Computed values

formula & space group & system & theory & result \\
\hline
L10 platinum manganese & - & +1% isotropic strain within the (001) plane & RPBE & magnetic moment 0.0 Bohr magnetons per atom \\
PdPtSi$_{2}$Ti$_{2}$ & #31 & uniaxial strain ∥ [001]: -2.4% & r²SCAN & unit-cell parameter a 3.821 Å; length of lattice vector b 6.382 Å; cell length c 7.189 Å; density 8.588 g cm⁻³; average distance from each atom to its closest neighbor 2.451 Å; minimum first-shell coordination distance d$_{min}$ of Ti 2.609 Å \\